high quartz (O$_{2}$Si) by HSE06@PBE → calculated band gap 7.38 eV [experiment: O2Si (phase not stated): band gap = 9.0 eV (indirect)]
S$_{2}$Se$_{2}$SnV, two-dimensional structure by LDA → lattice constant a 3.366 Å, cell parameter along the b axis 6.393 Å, mean distance to the closest neighbouring atom 2.403 Å, thickness between the outermost atoms 2.989 Å
Se$_{7}$Ta$_{4}$Te (space group P3m1, #156) by PBE+D3(BJ) → electronic density of states near the Fermi level (within about 0.4 eV) 0.668 states/eV per atom
C$_{2}$MoZr (space group P4/mmm, #123), +1.5% biaxial strain in the (001) plane, other dimensions held by PET-OMAD-S (machine-learned potential) → E$_{strained}$ − E$_{unstrained}$ 9.960 meV per atom, average of the two in-plane principal stresses (tension taken as positive) 9.058 GPa
HfO$_{4}$Zr, two-dimensional structure, -1% uniaxial strain in its plane, at right angles to a shortest lattice vector by HSE06@PBE → calculated E$_{g}$^dir 6.710 eV
wurtzite CSi, +1.6% biaxial strain in the (10-10) plane by HSE06 → calculated band gap 3.07 eV [experiment: unstrained CSi (2H, P63mc): band gap = 3.3 eV]
CdTe$_{2}$Zn (space group R3m, #160), +2% uniaxial strain along [11-20], other dimensions held by GLLB-SC → harmonic mean of the directional hole effective masses 0.192 m_0
Ge9Si (space group I-4m2), +1.2% shear strain between [001] and [100] by Tersoff (force field) → softest optical mode frequency at q = 0 (negative if unstable) 81.45 cm^-1